First-principles data

r2SCAN+rVV10 run on Pt2Ge3(100)/AlGaN2(010) [wurtzite (10-10)] interface finished: shortest distance across the interface = 1.87 Å, interface dipole potential = 0.384 eV
r2SCAN+rVV10 run on Fm-3m ScB12(100) on 4H SiC(11-20) finished: shortest distance across the interface = 1.58 Å, interface dipole potential = -0.0745 eV
r2SCAN+rVV10 run on Gd2BiO2(101)/AlN(11-20) interface (remark: this method failed a lab check: work of separation) finished: work of separation (WoS) = 1.80 J/m²
r2SCAN+rVV10 run on SrF2(111)/SrSb2O6(11-20) interface finished: work of separation (WoS) = 1.05 J/m², shortest distance across the interface = 2.02 Å, interface dipole potential = -0.965 eV
DFT (r2SCAN) run on Ta3WCN3 in Pmm2 finished: density ρ = 15.16 g/cc, energy relative to the most stable decomposition products = 38 meV/atom, atomization energy per atom = 7.75 eV/atom, electronic density of states at the Fermi level N(E_F) = 0.05 per eV per atom
r2SCAN+rVV10 run on bilayer Sb2Te3 finished: interlayer normal stiffness = 35.1 GPa/nm, k_s = 17.4 GPa/nm, gap between the layers' outermost nuclei = 2.99 Å
a dielectric-dependent hybrid+SOC run on β-Al0.5Ga1.5O3/β-Al1.5In0.25Ga0.25O3 on β-Ga2O3(−201) finished: CBM of β-Al1.5In0.25Ga0.25O3 relative to β-Al0.5Ga1.5O3 = 0.685 eV, theoretical band gap of β-Al0.5Ga1.5O3 = 5.41 eV, theoretical band gap of β-Al1.5In0.25Ga0.25O3 = 6.25 eV
r2SCAN+rVV10 run on La2O2Se(01-11)/La2O2S(01-11) interface finished: work of separation (WoS) = 1.48 J/m², shortest distance across the interface = 2.43 Å, interface dipole potential = 0.286 eV
HSE06+SOC run on InAs/Al0.5Ga0.5As0.25Sb0.75 heterojunction, pseudomorphic on InP(001) finished: CBM of Al0.5Ga0.5As0.25Sb0.75 relative to InAs = 1.15 eV, VBM of InAs relative to Al0.5Ga0.5As0.25Sb0.75 = -0.284 eV, theoretical band gap of InAs = 0.319 eV, theoretical band gap of Al0.5Ga0.5As0.25Sb0.75 = 1.19 eV
r2SCAN+rVV10 run on HfC(100)/hexagonal BN(0001) interface finished: shortest distance across the interface = 3.53 Å, interface dipole potential = 0.488 eV
DFT (r2SCAN) run on Er3Si5 on a CdSe(0001) substrate finished: interfacial energy per unit area (γ_int) = -1.14 J/m²
DFT (r2SCAN) run on monoclinic Hf2CdCaO6 in P2_1/m finished: net magnetization = 0.00 μ_B/atom
r2SCAN+rVV10 run on BeO(11-20)/GeS(100) interface, coincidence cell 2 finished: work of separation (WoS) = 0.330 J/m², shortest distance across the interface = 2.90 Å, interface dipole potential = 0.139 eV
r2SCAN+rVV10 with HSE06 band edges run on ZnSnP2(110)/InGaP2(100) [zincblende (110)] junction finished: VBM of ZnSnP2 relative to InGaP2 = 0.0244 eV, CBM of ZnSnP2 relative to InGaP2 = -0.0391 eV
r2SCAN+rVV10 run on SrCl2(110)/Sr2SnS4(010) interface finished: work of separation (WoS) = 0.512 J/m², shortest distance across the interface = 2.90 Å, interface dipole potential = -0.680 eV
r2SCAN+rVV10 with HSE06 band edges run on GdScO3(001)/Ge(110) junction (remark: 4f levels left out) finished: VBM of GdScO3 relative to Ge = -3.36 eV, CBM of GdScO3 relative to Ge = 2.25 eV
r2SCAN+rVV10 with HSE06 band edges run on KErS2(10-14)/BaMgF4(010) junction (remark: 4f levels left out) finished: VBM of KErS2 relative to BaMgF4 = 5.17 eV, CBM of KErS2 relative to BaMgF4 = -1.09 eV
r2SCAN+rVV10 with HSE06 band edges run on P-3m1 HfTe2(0001) on R-3c Al2O3(01-12), fit 2 (remark: this method failed a lab check: a barrier's change between two metals on one substrate) finished: Schottky barrier Φ_n = 5.06 eV, Schottky barrier Φ_p = 3.14 eV
r2SCAN+rVV10 with HSE06 band edges run on CdF2(110) with a V3B4(001) overlayer (remark: this method failed a lab check: a barrier's change between two metals on one substrate) finished: Schottky barrier Φ_n = 0.185 eV, Schottky barrier Φ_p = 5.04 eV
r2SCAN+rVV10 run on I-42d AgGaTe2(101) on F-43m CdTe(110) finished: work of separation (WoS) = 0.256 J/m², shortest distance across the interface = 2.72 Å, interface dipole potential = -0.0202 eV
r2SCAN+rVV10 run on R-3m PdCoO2(01-12) on C2/m Ga2O3(100) finished: shortest distance across the interface = 1.90 Å, interface dipole potential = 0.428 eV
r2SCAN+rVV10 with HSE06 band edges run on KYS2(10-14)/RbTmS2(10-14) junction (remark: 4f levels left out) finished: VBM of KYS2 relative to RbTmS2 = -0.177 eV, CBM of KYS2 relative to RbTmS2 = -0.107 eV
r2SCAN+rVV10 with HSE06 band edges run on MgO(100)/tetragonal HfO2(001) junction finished: VBM of MgO relative to HfO2 = 2.25 eV, CBM of MgO relative to HfO2 = 2.63 eV
r2SCAN+rVV10 run on InP(111)B/hexagonal MoS2(0001) interface finished: work of separation (WoS) = 0.346 J/m², shortest distance across the interface = 2.61 Å, interface dipole potential = 0.279 eV
r2SCAN+rVV10 run on BaF2(111)/PbTi3O7(100) interface, coincidence cell 2 finished: work of separation (WoS) = 0.604 J/m², shortest distance across the interface = 1.95 Å, interface dipole potential = 0.246 eV
DFT (r2SCAN) run on tetragonal Re3Bi2O12 in P4/mmm finished: V/N = 13.1 Å³ per atom
r2SCAN+rVV10 run on CaO(100)/CaO2(001) interface, coincidence cell 2 finished: work of separation (WoS) = 0.510 J/m², shortest distance across the interface = 2.44 Å, interface dipole potential = -0.316 eV
DD-r2SCANH with spin-orbit coupling run on rhombohedral Mg11Cu2S12 in R-3m finished: theoretical energy band gap = 3.31 eV
DFT (r2SCAN) run on tetragonal Ti2ZrGaBiPb3O12 in P4_2mc finished: V/N = 13.3 Å³ per atom
r2SCAN+rVV10 with HSE06 band edges run on ZrNCl on GaS finished: CBM of ZrNCl relative to GaS = -1.02 eV
r2SCAN+rVV10 run on β-MoTe2(001)/ZnTe(100) interface, coincidence cell 2 finished: shortest distance across the interface = 2.85 Å, interface dipole potential = -0.383 eV
r2SCAN+rVV10 run on In2TeO6 in P321 finished: density ρ = 6.82 g/cc, energy relative to the most stable decomposition products = -91 meV/atom, atomization energy per atom = 4.42 eV/atom